Simulation summary

[r2SCAN] amorphous In-Ga-Zn oxide (In:Ga:Zn = 3:2:1), 12 Zn atoms, defect-free, quenched sample 4 (remark: such values missed their lab check; a learned potential made the glass): mean size of the quadrupole coupling C_Q of ⁶⁷Zn (over all) = 20.5 MHz, mean size of the quadrupole coupling C_Q of ⁶⁷Zn (over the 7 bonded to 4 O) = 24.6 MHz, mean size of the quadrupole coupling C_Q of ⁶⁷Zn (over the 5 bonded to 5 O) = 14.7 MHz
[r2SCAN] amorphous InZnO_x (In/Zn = 1/5), 60 Zn atoms, melt-quench model no. 4, without defects (remark: such values missed their lab check; a learned potential made the glass): mean size of the quadrupole coupling C_Q of ⁶⁷Zn (over all) = 20.1 MHz, mean size of the quadrupole coupling C_Q of ⁶⁷Zn (over the 50 bonded to 4 O) = 20.6 MHz, mean size of the quadrupole coupling C_Q of ⁶⁷Zn (over the 9 bonded to 5 O) = 13.7 MHz